{"compound": "Zr3TiTe12", "space_group": "Cm", "method": "r2SCAN+D3(BJ)", "average bond length from Zr to its 8 closest atoms [angstrom]": 3.005, "average bond length from Ti to its 8 closest atoms [angstrom]": 2.933}
{"compound": "HfZrIr₂Sn₂", "space_group": "Pmn2₁", "method": "r²SCAN", "average bond length from Zr to its 8 closest atoms [angstrom]": 2.950}